Relaxed structures from a DFT study of Ar at the Σ11 (332)[1-10] symmetric tilt grain boundary in bcc Mo

They can include metastable forms and reference structures, such as a clean host or a free molecule. Learned potentials proposed many of the starting structures, and made any amorphous part.

A slab (ArMo151), relaxed in r2SCAN with the first 24 atoms held:
152
Lattice="8.9117 5.225 0 -8.9117 5.225 0 0 0 37.54" pbc="T T F"
Mo -0.002 0.821 16.909
Mo -4.458 6.046 16.909
Mo -0.002 6.046 16.909
Mo 4.454 6.046 16.909
Mo -2.23 2.281 17.808
Mo 2.226 2.281 17.808
Mo -2.23 7.506 17.808
Mo 2.226 7.506 17.808
Mo -4.458 3.699 18.123
Mo -0.002 3.699 18.123
Mo 4.454 3.699 18.123
Mo -0.002 8.924 18.123
Mo -0.002 1.111 19.419
Mo -4.458 6.336 19.419
Mo -0.002 6.336 19.419
Mo 4.454 6.336 19.419
Mo -6.686 4.928 19.713
Mo -2.23 4.928 19.713
Mo 2.226 4.928 19.713
Mo 6.682 4.928 19.713
Mo -4.458 3.476 20.641
Mo -0.002 3.476 20.641
Mo 4.454 3.476 20.641
Mo -0.002 8.701 20.641
Ar 4.446 3.741 3.31
Mo -4.458 4.2 6.489
Mo -0.003 4.202 6.489
Mo 4.454 4.196 6.477
Mo -0.002 9.426 6.488
Mo -6.685 5.542 7.046
Mo -2.232 5.542 7.046
Mo 2.226 5.538 7.047
Mo 6.679 5.538 7.047
Mo -0.001 1.807 7.62
Mo -4.458 7.035 7.617
Mo -0.003 7.032 7.62
Mo 4.454 7.03 7.621
Mo -2.228 3.153 8.18
Mo 2.228 3.155 8.182
Mo -2.228 8.38 8.182
Mo 2.228 8.379 8.18
Mo -4.457 4.622 8.911
Mo -0.001 4.622 8.91
Mo 4.455 4.622 8.916
Mo -0.001 9.847 8.91
Mo -6.685 6.011 9.569
Mo -2.23 6.011 9.569
Mo 2.227 6.01 9.569
Mo 6.682 6.01 9.569
Mo -0.001 2.244 10.252
Mo -4.456 7.47 10.252
Mo 0 7.469 10.252
Mo 4.455 7.469 10.251
Mo -2.231 3.654 10.927
Mo 2.225 3.654 10.927
Mo -2.23 8.879 10.927
Mo 2.225 8.879 10.927
Mo -4.457 5.084 11.63
Mo -0.001 5.084 11.63
Mo 4.455 5.083 11.627
Mo -0.001 10.309 11.63
Mo -6.686 6.515 12.287
Mo -2.231 6.516 12.287
Mo 2.225 6.516 12.287
Mo 6.681 6.515 12.287
Mo -4.459 2.719 12.956
Mo -0.003 2.72 12.956
Mo 4.453 2.72 12.956
Mo -0.003 7.945 12.956
Mo -6.686 4.139 13.641
Mo -2.23 4.139 13.64
Mo 2.226 4.139 13.64
Mo 6.681 4.139 13.64
Mo -0.003 0.335 14.276
Mo -4.459 5.56 14.276
Mo -0.003 5.56 14.276
Mo 4.453 5.56 14.277
Mo -2.23 1.765 14.98
Mo 2.225 1.766 14.979
Mo -2.23 6.991 14.979
Mo 2.226 6.99 14.98
Mo -4.459 3.173 15.62
Mo -0.003 3.174 15.62
Mo 4.453 3.174 15.62
Mo -0.003 8.398 15.619
Mo -6.687 4.621 16.311
Mo -2.231 4.622 16.311
Mo 2.225 4.621 16.311
Mo 6.681 4.621 16.312
Mo -2.231 2.046 21.225
Mo 2.225 2.046 21.23
Mo -2.231 7.27 21.225
Mo 2.224 7.271 21.231
Mo -0.003 0.598 21.921
Mo -4.459 5.822 21.921
Mo -0.004 5.822 21.921
Mo 4.452 5.823 21.92
Mo -6.686 4.415 22.558
Mo -2.23 4.415 22.563
Mo 2.225 4.414 22.559
Mo 6.682 4.416 22.555
Mo -4.457 2.984 23.266
Mo -0.006 2.984 23.265
Mo 4.461 2.988 23.27
Mo -0.012 8.213 23.27
Mo -2.231 1.557 23.901
Mo 2.225 1.564 23.897
Mo -2.231 6.789 23.901
Mo 2.228 6.789 23.898
Mo -0.002 0.141 24.585
Mo -4.463 5.367 24.581
Mo 0 5.367 24.583
Mo 4.452 5.365 24.585
Mo -6.685 3.937 25.249
Mo -2.231 3.945 25.259
Mo 2.221 3.938 25.251
Mo 6.681 3.937 25.282
Mo -0.006 2.507 25.911
Mo -4.462 7.727 25.9
Mo 0.003 7.727 25.898
Mo 4.458 7.733 25.913
Mo -6.689 6.297 26.616
Mo -2.233 6.313 26.605
Mo 2.229 6.298 26.616
Mo 6.68 6.306 26.609
Mo -4.458 4.884 27.297
Mo -0.002 4.883 27.297
Mo 4.45 4.885 27.296
Mo 0.003 10.111 27.296
Mo -2.23 3.444 27.971
Mo 2.219 3.423 27.971
Mo 2.232 8.648 27.97
Mo -2.229 8.673 27.986
Mo -0.015 2.038 28.629
Mo -4.429 7.272 28.594
Mo -0.032 7.27 28.589
Mo 4.467 7.262 28.63
Mo 6.681 5.795 29.298
Mo -6.683 5.813 29.367
Mo -2.23 5.804 29.389
Mo 2.224 5.814 29.367
Mo 4.441 4.444 29.892
Mo -4.481 4.472 29.938
Mo 0.019 4.473 29.938
Mo 0.013 9.672 29.893
Mo 2.255 2.934 30.478
Mo -2.234 2.98 30.496
Mo 2.192 8.159 30.476
Mo -4.346 6.873 30.944
Mo -0.125 6.874 30.939
Mo -0.042 1.605 31.036
Mo 4.49 6.829 31.038

A slab (Mo152), relaxed in r2SCAN with the first 24 atoms held:
152
Lattice="8.9117 5.225 0 -8.9117 5.225 0 0 0 37.54" pbc="T T F"
Mo -0.002 0.821 16.909
Mo -4.458 6.046 16.909
Mo -0.002 6.046 16.909
Mo 4.454 6.046 16.909
Mo -2.23 2.281 17.808
Mo 2.226 2.281 17.808
Mo -2.23 7.506 17.808
Mo 2.226 7.506 17.808
Mo -4.458 3.699 18.123
Mo -0.002 3.699 18.123
Mo 4.454 3.699 18.123
Mo -0.002 8.924 18.123
Mo -0.002 1.111 19.419
Mo -4.458 6.336 19.419
Mo -0.002 6.336 19.419
Mo 4.454 6.336 19.419
Mo -6.686 4.928 19.713
Mo -2.23 4.928 19.713
Mo 2.226 4.928 19.713
Mo 6.682 4.928 19.713
Mo -4.458 3.476 20.641
Mo -0.002 3.476 20.641
Mo 4.454 3.476 20.641
Mo -0.002 8.701 20.641
Mo -4.479 6.33 5.367
Mo -4.456 4.226 6.38
Mo -0.006 4.201 6.461
Mo 4.45 4.151 6.495
Mo -0.006 9.426 6.459
Mo 2.237 5.536 7.032
Mo 6.667 5.536 7.034
Mo -6.712 5.55 6.971
Mo -2.209 5.552 6.969
Mo -0.002 1.805 7.61
Mo -4.457 6.983 7.644
Mo -0.004 7.031 7.61
Mo 4.451 6.995 7.641
Mo -2.232 3.158 8.176
Mo 2.2 3.167 8.215
Mo -2.202 8.393 8.216
Mo 2.23 8.382 8.173
Mo -4.457 4.612 8.912
Mo -0.013 4.618 8.896
Mo 4.454 4.608 8.916
Mo 0.008 9.843 8.897
Mo -6.691 6.02 9.584
Mo -2.226 6.022 9.583
Mo 2.215 6.014 9.566
Mo 6.693 6.014 9.566
Mo -0.005 2.238 10.25
Mo -4.459 7.463 10.312
Mo 0.003 7.462 10.25
Mo 4.454 7.465 10.256
Mo -2.233 3.657 10.921
Mo 2.219 3.66 10.924
Mo -2.227 8.883 10.925
Mo 2.225 8.882 10.92
Mo -4.457 5.081 11.627
Mo 0 5.083 11.627
Mo 4.454 5.098 11.623
Mo -0.005 10.308 11.627
Mo -6.698 6.51 12.291
Mo -2.221 6.509 12.29
Mo 2.223 6.517 12.287
Mo 6.681 6.516 12.286
Mo 4.452 2.716 12.945
Mo -4.46 2.72 12.952
Mo -0.005 2.719 12.954
Mo -0.002 7.944 12.955
Mo -6.685 4.14 13.637
Mo -2.232 4.139 13.636
Mo 2.228 4.138 13.638
Mo 6.678 4.137 13.639
Mo -0.005 0.335 14.278
Mo -4.46 5.561 14.275
Mo -0.003 5.56 14.278
Mo 4.452 5.559 14.275
Mo -2.231 1.766 14.979
Mo 2.226 1.767 14.981
Mo -2.232 6.992 14.98
Mo 2.226 6.991 14.98
Mo -4.459 3.174 15.619
Mo -0.005 3.175 15.618
Mo 4.452 3.174 15.626
Mo -0.003 8.399 15.618
Mo -6.688 4.621 16.312
Mo -2.231 4.622 16.313
Mo 2.225 4.622 16.311
Mo 6.68 4.623 16.312
Mo -2.231 2.046 21.224
Mo 2.225 2.046 21.23
Mo -2.231 7.269 21.224
Mo 2.224 7.271 21.231
Mo -0.003 0.598 21.921
Mo -4.459 5.822 21.921
Mo -0.004 5.823 21.921
Mo 4.452 5.823 21.92
Mo -6.686 4.415 22.558
Mo -2.23 4.415 22.563
Mo 2.225 4.414 22.559
Mo 6.682 4.416 22.555
Mo -4.457 2.984 23.265
Mo -0.006 2.984 23.265
Mo 4.461 2.989 23.269
Mo -0.011 8.213 23.27
Mo -2.231 1.557 23.901
Mo 2.225 1.564 23.897
Mo -2.231 6.789 23.901
Mo 2.228 6.789 23.898
Mo -0.001 0.14 24.585
Mo -4.463 5.367 24.58
Mo 0 5.367 24.583
Mo 4.452 5.365 24.584
Mo -6.685 3.937 25.249
Mo -2.231 3.945 25.259
Mo 2.222 3.938 25.251
Mo 6.681 3.936 25.281
Mo -0.005 2.507 25.911
Mo -4.462 7.726 25.9
Mo 0.003 7.727 25.898
Mo 4.458 7.733 25.914
Mo -6.689 6.297 26.616
Mo -2.233 6.313 26.605
Mo 2.229 6.298 26.616
Mo 6.68 6.306 26.608
Mo -4.458 4.884 27.297
Mo -0.002 4.883 27.297
Mo 4.45 4.885 27.296
Mo 0.003 10.111 27.295
Mo -2.23 3.444 27.972
Mo 2.219 3.423 27.971
Mo 2.232 8.648 27.97
Mo -2.229 8.673 27.986
Mo -0.015 2.038 28.629
Mo -4.429 7.272 28.593
Mo -0.032 7.27 28.589
Mo 4.467 7.262 28.63
Mo 6.681 5.795 29.298
Mo -6.683 5.813 29.367
Mo -2.23 5.804 29.39
Mo 2.223 5.814 29.367
Mo 4.441 4.444 29.892
Mo -4.481 4.472 29.937
Mo 0.019 4.473 29.938
Mo 0.013 9.672 29.893
Mo 2.255 2.935 30.478
Mo -2.233 2.98 30.496
Mo 2.192 8.159 30.476
Mo -4.347 6.874 30.944
Mo -0.125 6.875 30.939
Mo -0.042 1.605 31.036
Mo 4.49 6.83 31.038

A slab (ArMo151), relaxed in r2SCAN with the first 24 atoms held:
152
Lattice="8.9117 5.225 0 -8.9117 5.225 0 0 0 37.54" pbc="T T F"
Mo -0.002 0.821 16.909
Mo -4.458 6.046 16.909
Mo -0.002 6.046 16.909
Mo 4.454 6.046 16.909
Mo -2.23 2.281 17.808
Mo 2.226 2.281 17.808
Mo -2.23 7.506 17.808
Mo 2.226 7.506 17.808
Mo -4.458 3.699 18.123
Mo -0.002 3.699 18.123
Mo 4.454 3.699 18.123
Mo -0.002 8.924 18.123
Mo -0.002 1.111 19.419
Mo -4.458 6.336 19.419
Mo -0.002 6.336 19.419
Mo 4.454 6.336 19.419
Mo -6.686 4.928 19.713
Mo -2.23 4.928 19.713
Mo 2.226 4.928 19.713
Mo 6.682 4.928 19.713
Mo -4.458 3.476 20.641
Mo -0.002 3.476 20.641
Mo 4.454 3.476 20.641
Mo -0.002 8.701 20.641
Mo -4.458 4.199 6.487
Mo -0.002 4.199 6.487
Mo 4.454 4.199 6.487
Mo -0.002 9.424 6.487
Mo -6.687 5.54 7.046
Mo -2.231 5.54 7.046
Mo 2.225 5.54 7.046
Mo 6.681 5.54 7.046
Mo -0.002 1.807 7.62
Mo -4.458 7.032 7.62
Mo -0.002 7.032 7.62
Mo 4.454 7.032 7.62
Mo -2.228 3.155 8.18
Mo 2.228 3.154 8.18
Mo -2.228 8.38 8.18
Mo 2.228 8.38 8.18
Mo -4.457 4.622 8.91
Mo -0.001 4.622 8.91
Mo 4.455 4.622 8.91
Mo -0.001 9.847 8.91
Mo -6.685 6.01 9.569
Mo -2.229 6.01 9.569
Mo 2.227 6.01 9.569
Mo 6.682 6.01 9.569
Mo 0 2.244 10.251
Mo -4.456 7.469 10.251
Mo 0 7.469 10.251
Mo 4.456 7.469 10.252
Mo -2.231 3.654 10.927
Mo 2.225 3.654 10.927
Mo -2.231 8.879 10.927
Mo 2.225 8.879 10.927
Mo -4.457 5.084 11.63
Mo -0.001 5.084 11.63
Mo 4.455 5.084 11.63
Mo -0.001 10.309 11.63
Mo -6.686 6.516 12.287
Mo -2.23 6.516 12.287
Mo 2.226 6.516 12.287
Mo 6.681 6.516 12.287
Mo -4.459 2.72 12.956
Mo -0.003 2.72 12.956
Mo 4.453 2.72 12.955
Mo -0.003 7.945 12.956
Mo -6.686 4.139 13.64
Mo -2.23 4.139 13.64
Mo 2.226 4.138 13.64
Mo 6.682 4.139 13.64
Mo -0.003 0.335 14.276
Mo -4.459 5.561 14.275
Mo -0.003 5.56 14.276
Mo 4.453 5.56 14.276
Mo -2.23 1.766 14.979
Mo 2.226 1.766 14.979
Mo -2.23 6.991 14.979
Mo 2.226 6.99 14.979
Mo -4.459 3.174 15.62
Mo -0.003 3.174 15.62
Mo 4.453 3.174 15.62
Mo -0.003 8.398 15.62
Mo -6.687 4.621 16.31
Mo -2.231 4.621 16.31
Mo 2.225 4.621 16.31
Mo 6.681 4.621 16.31
Mo -2.232 2.045 21.227
Mo 2.225 2.044 21.227
Mo -2.231 7.269 21.226
Mo 2.225 7.27 21.228
Mo -0.001 0.6 21.923
Mo -4.46 5.822 21.921
Mo -0.006 5.825 21.923
Mo 4.452 5.825 21.921
Mo -6.687 4.416 22.56
Mo -2.23 4.417 22.56
Mo 2.223 4.415 22.56
Mo 6.683 4.415 22.561
Mo -4.459 2.984 23.267
Mo -0.004 2.985 23.26
Mo 4.453 2.987 23.255
Mo -0.004 8.211 23.261
Mo -2.233 1.564 23.896
Mo 2.236 1.568 23.905
Mo -2.24 6.792 23.904
Mo 2.227 6.79 23.897
Mo 0 0.147 24.585
Mo -4.46 5.371 24.585
Mo -0.005 5.371 24.586
Mo 4.452 5.355 24.58
Mo -6.689 3.939 25.249
Mo -2.229 3.94 25.25
Mo 2.225 3.939 25.247
Mo 6.679 3.938 25.249
Mo -0.003 2.505 25.905
Mo -4.457 7.73 25.948
Mo -0.002 7.731 25.901
Mo 4.455 7.734 25.912
Mo -6.673 6.305 26.624
Mo -2.243 6.306 26.624
Mo 2.231 6.305 26.609
Mo 6.676 6.305 26.607
Mo -4.457 4.89 27.285
Mo 0.005 4.89 27.284
Mo 4.453 4.872 27.294
Mo -0.006 10.115 27.284
Mo -2.218 3.44 27.966
Mo 2.217 3.434 27.976
Mo -2.219 8.66 27.976
Mo 2.214 8.664 27.963
Mo -0.003 2.035 28.611
Mo -0.003 7.26 28.616
Mo 4.456 7.284 28.633
Mo -4.456 7.243 28.738
Mo -6.642 5.837 29.324
Mo -2.273 5.833 29.326
Mo 2.234 5.816 29.349
Mo 6.674 5.817 29.344
Mo -4.461 4.436 29.868
Mo 4.456 4.447 29.875
Mo 0.017 4.457 29.906
Mo -0.023 9.686 29.908
Mo -2.217 2.967 30.479
Mo 2.185 3 30.455
Mo -2.191 8.226 30.458
Mo 2.213 8.195 30.477
Mo -0.03 1.606 31.039
Mo 0.015 6.837 31.028
Mo 4.452 6.825 31.039
Ar 0.239 1.175 34.22

A slab (ArMo151), relaxed in r2SCAN with the first 24 atoms held:
152
Lattice="8.9117 5.225 0 -8.9117 5.225 0 0 0 37.54" pbc="T T F"
Mo -0.002 0.821 16.909
Mo -4.458 6.046 16.909
Mo -0.002 6.046 16.909
Mo 4.454 6.046 16.909
Mo -2.23 2.281 17.808
Mo 2.226 2.281 17.808
Mo -2.23 7.506 17.808
Mo 2.226 7.506 17.808
Mo -4.458 3.699 18.123
Mo -0.002 3.699 18.123
Mo 4.454 3.699 18.123
Mo -0.002 8.924 18.123
Mo -0.002 1.111 19.419
Mo -4.458 6.336 19.419
Mo -0.002 6.336 19.419
Mo 4.454 6.336 19.419
Mo -6.686 4.928 19.713
Mo -2.23 4.928 19.713
Mo 2.226 4.928 19.713
Mo 6.682 4.928 19.713
Mo -4.458 3.476 20.641
Mo -0.002 3.476 20.641
Mo 4.454 3.476 20.641
Mo -0.002 8.701 20.641
Mo -4.458 4.199 6.487
Mo -0.002 4.199 6.487
Mo 4.454 4.199 6.487
Mo -0.002 9.424 6.487
Mo -6.687 5.54 7.046
Mo -2.231 5.54 7.046
Mo 2.225 5.54 7.046
Mo 6.681 5.54 7.046
Mo -0.002 1.807 7.62
Mo -4.458 7.032 7.62
Mo -0.002 7.032 7.62
Mo 4.454 7.032 7.62
Mo -2.228 3.154 8.18
Mo 2.228 3.154 8.18
Mo -2.228 8.379 8.18
Mo 2.228 8.379 8.18
Mo -4.457 4.621 8.91
Mo -0.001 4.621 8.91
Mo 4.455 4.621 8.91
Mo -0.001 9.846 8.91
Mo -6.685 6.01 9.569
Mo -2.229 6.01 9.569
Mo 2.226 6.01 9.569
Mo 6.682 6.01 9.569
Mo 0 2.244 10.252
Mo -4.456 7.468 10.252
Mo 0 7.468 10.252
Mo 4.455 7.469 10.252
Mo -2.231 3.654 10.927
Mo 2.225 3.654 10.927
Mo -2.231 8.879 10.927
Mo 2.225 8.879 10.927
Mo -4.457 5.084 11.63
Mo -0.001 5.084 11.63
Mo 4.455 5.084 11.63
Mo -0.001 10.309 11.63
Mo -6.686 6.515 12.287
Mo -2.231 6.516 12.287
Mo 2.225 6.516 12.287
Mo 6.681 6.515 12.287
Mo -4.459 2.719 12.956
Mo -0.003 2.719 12.956
Mo 4.453 2.719 12.956
Mo -0.003 7.944 12.956
Mo -6.686 4.138 13.64
Mo -2.23 4.138 13.64
Mo 2.226 4.138 13.64
Mo 6.682 4.139 13.64
Mo -0.003 0.335 14.276
Mo -4.459 5.56 14.276
Mo -0.003 5.56 14.276
Mo 4.453 5.56 14.276
Mo -2.23 1.765 14.979
Mo 2.226 1.765 14.979
Mo -2.23 6.99 14.979
Mo 2.226 6.99 14.979
Mo -4.459 3.173 15.62
Mo -0.003 3.173 15.62
Mo 4.453 3.173 15.619
Mo -0.003 8.398 15.619
Mo -6.687 4.621 16.311
Mo -2.231 4.622 16.311
Mo 2.225 4.621 16.311
Mo 6.681 4.621 16.312
Mo -2.232 2.046 21.225
Mo 2.225 2.046 21.23
Mo -2.231 7.27 21.225
Mo 2.224 7.271 21.231
Mo -0.003 0.598 21.921
Mo -4.459 5.822 21.921
Mo -0.004 5.822 21.921
Mo 4.452 5.823 21.92
Mo -6.687 4.415 22.558
Mo -2.23 4.415 22.563
Mo 2.225 4.414 22.559
Mo 6.682 4.416 22.555
Mo -4.457 2.984 23.266
Mo -0.006 2.984 23.266
Mo 4.461 2.989 23.27
Mo -0.012 8.213 23.27
Mo -2.231 1.557 23.901
Mo 2.225 1.564 23.897
Mo -2.231 6.789 23.901
Mo 2.227 6.789 23.898
Mo -0.001 0.141 24.584
Mo -4.463 5.367 24.581
Mo 0 5.367 24.583
Mo 4.452 5.365 24.584
Mo -6.686 3.937 25.25
Mo -2.231 3.945 25.259
Mo 2.221 3.938 25.251
Mo 6.681 3.937 25.282
Mo -0.006 2.507 25.911
Mo -4.462 7.727 25.9
Mo 0.003 7.727 25.9
Mo 4.458 7.732 25.913
Mo -6.689 6.297 26.616
Mo -2.233 6.313 26.605
Mo 2.229 6.299 26.616
Mo 6.68 6.306 26.608
Mo -4.459 4.884 27.296
Mo -0.001 4.885 27.297
Mo 4.451 4.885 27.295
Mo 0.002 10.111 27.297
Mo -2.229 3.444 27.972
Mo 2.22 3.423 27.97
Mo 2.231 8.647 27.97
Mo -2.228 8.673 27.985
Mo -0.015 2.038 28.628
Mo -4.428 7.272 28.595
Mo -0.034 7.271 28.594
Mo 4.467 7.263 28.63
Mo 6.681 5.795 29.298
Mo -6.682 5.812 29.366
Mo -2.23 5.8 29.383
Mo 2.224 5.813 29.364
Mo 4.442 4.444 29.892
Mo -4.477 4.473 29.937
Mo 0.019 4.476 29.94
Mo 0.012 9.672 29.892
Mo 2.257 2.934 30.478
Mo -2.232 2.979 30.497
Mo 2.193 8.156 30.477
Mo -4.355 6.875 30.945
Mo -0.042 1.606 31.034
Mo 4.49 6.829 31.037
Mo -0.099 6.867 30.956
Ar -1.518 7.66 33.715
